First-principles data

formula  case  method  remark  ¹⁷O C_Q [MHz]  electric field gradient asymmetry parameter
amorphous InGaZnO4 of low density (5.24 g/cm³)  O atom (bonded to 1 In and 2 Ga; 3.05 Å from the defect) at an O vacancy holding one H (charge +1; as H on metal; the missing O was bonded to 2 Ga and 1 Zn; nearest metals Ga at 1.7 Å, Zn at 1.8 Å, Ga at 2.8 Å, Zn at 3.4 Å and Ga at 3.7 Å)  r2SCAN  such values missed their lab check; a learned potential made the glass; the structure isn't a minimum in HSE06; includes a lasting rearrangement of the glass  4.61  0.74